Calculated properties

According to HSE, the (11-20) facet of SrYSi4N7 (space group P63mc, #186) (outermost layer N (out of SiN2), subsurface SiN (out of SiN2) and SrYSi2N3, from the bulk band edges) has a conduction band minimum below the vacuum level of 2.5 eV.

According to r2SCAN with HSE06 band edges, a cobalt-on-aluminum substitution (Co_Al) in Al2Ge2O7 (space group C2/c, #15) has a (+1/0) CTL above the VBM of 1.23 eV, a (+1/0) CTL below the CBM of 4.39 eV, a (0/-1) CTL above the VBM of 3.59 eV and a (0/-1) CTL below the CBM of 2.03 eV.

According to r2SCAN with HSE06 band edges, a chlorine-on-oxygen substitution (Cl_O) in InTa(PO4)2(SO4) (space group Cc, #9) (Wyckoff site 4a, x = 0.44, y = 0.45, z = 0.36) has a (+1/0) CTL above the VBM of 3.74 eV and a (+1/0) CTL below the CBM of 1.30 eV.

At the HSE level, a random alloy of Ti0.875Zr0.125O2 (space group Pbca) shows an E_c(k ≈ (0.32, 0.04, 0)) − E_VBM of 4.11 eV.